Simulation summary

At the HSE06 on r2SCAN geometries level, interstitial H (charge 0; as H on metal; nearest metals Zn at 1.8 Å, Zn at 1.8 Å, Zn at 2.8 Å, Ga at 3.1 Å and Ga at 3.1 Å) in amorphous InGaZnO4 of low density (5.53 g/cm³) (remark: not checked against measurements; a learned potential made the glass; the structure isn't a minimum in HSE06; this form is never the stable one in HSE06) shows an RMS field spread σ_B of the whole In, Ga and H EPR hyperfine pattern about its center of gravity of 14.4 mT, a standard deviation of the full EPR spectrum due to In, Ga and H hyperfine splittings excluding the largest-contributing nucleus of 3.3 mT and a spin PR (fraction of the ~170-atom supercell) of 0.033.